When the band of the O-H stretch of weakly hydrogen-bonded OH bonded to Si (one mode per cell) at the reacting site after the step O-H* + Hf(OiPr)4 → O-Hf(OiPr)3* + iPrOH on α-cristobalite SiO2(101) with 4.9 single silanols per nm² (1.6 nm² cell) is calculated with rev-vdW-DF2 (remark: not checked against measurements; the product may have lower forms), the infrared intensity (per cell, field normal to the surface) is 9.4 km/mol. When the band of the Si-O stretch of OH bonded to Si (2 modes per cell) at the reacting site before the step O-H* + O-MoO2Cl* → (O)2MoO2* + HCl (earlier: MoO2Cl2 binds at O-H and loses Cl as HCl) on (OH + H)/Si(100)-(2×1) with one pair on every dimer and all pairs oriented alike along the row (cell area 1.2 nm²) is calculated with rev-vdW-DF2 (remark: not checked against measurements), the infrared intensity (per cell, field normal to the surface) is 33 km/mol.